Formula & Space group & Functional & Result \\
\hline
YSrLiSe3 & No. 12 & r2SCAN+rVV10 shifted to the HSE06 gap & n_∞ 2.38; high-frequency relative permittivity 5.65; RI at 589 nm 2.53; static electronic birefringence 0.055; birefringence Δn at 589 nm 0.069; E_onset (direct absorption, α = 1/μm) 2.75 eV \\
ScPaI6 & C2/m & r2SCAN+rVV10 shifted to the HSE06 gap & n_∞ 2.66; high-frequency relative permittivity 7.05; RI at 589 nm 2.02; static electronic birefringence 1.219; birefringence Δn at 589 nm 1.309; E_onset (direct absorption, α = 1/μm) 1.09 eV \\
LaPb2NaBr8 & No. 10 & r2SCAN+rVV10 shifted to the HSE06 gap & n_∞ 2.00; high-frequency relative permittivity 4.01; RI at 589 nm 2.08; static electronic birefringence 0.034; birefringence Δn at 589 nm 0.037; Abbe value 18 \\
Na4SiSe4 & No. 62 & r2SCAN+rVV10 shifted to the HSE06 gap & n_∞ 2.07; high-frequency relative permittivity 4.29; RI at 589 nm 2.17; static electronic birefringence 0.006; birefringence Δn at 589 nm 0.011; Abbe value 16 \\
SeOF2 & No. 29 & r2SCAN+rVV10 shifted to the HSE06 gap & n_∞ 1.68; high-frequency relative permittivity 2.84; RI at 589 nm 1.71; static electronic birefringence 0.030; birefringence Δn at 589 nm 0.032; Abbe value 37 \\
Ac3BiSn4O14 & R-3m & r2SCAN shifted to the HSE06 gap & n_∞ 2.04; high-frequency relative permittivity 4.18; RI at 589 nm 2.09; static electronic birefringence 0.024; birefringence Δn at 589 nm 0.031; Abbe value 31 \\
BaAuSF & Cmme & r2SCAN shifted to the HSE06 gap & n_∞ 2.32; high-frequency relative permittivity 5.40; RI at 589 nm 2.50; static electronic birefringence 0.177; birefringence Δn at 589 nm 0.323; E_onset (direct absorption, α = 1/μm) 2.39 eV \\
HfCrAgS4 & No. 10 & r2SCAN shifted to the HSE06 gap & n_∞ 2.90; high-frequency relative permittivity 8.43; RI at 589 nm 3.55; static electronic birefringence 0.189; birefringence Δn at 589 nm 0.540; E_onset (direct absorption, α = 1/μm) 1.85 eV \\